Simulation summary

According to DFT-PBEsol, Heusler NbNi2Ga in Fm-3m has a single-crystal elastic constant C44 of 88.30 GPa and a Voigt-Reuss-Hill Poisson ratio ν_VRH of 0.400. At the rev-vdW-DF2 level, anti-CdI2-type Ta2C (pressurized to 6 GPa) shows a lowest zone-centre optic mode frequency (negative when imaginary) of 131.5 1/cm.